crystal & space group & case & method & electronic density of states near the Fermi level (within about 0.4 eV) [states/eV per atom] \\
\hline
Sc2PdAg & Fm-3m & neutral silver monovacancy, 32-atom host supercell & LDA (VWN) & 0.917 \\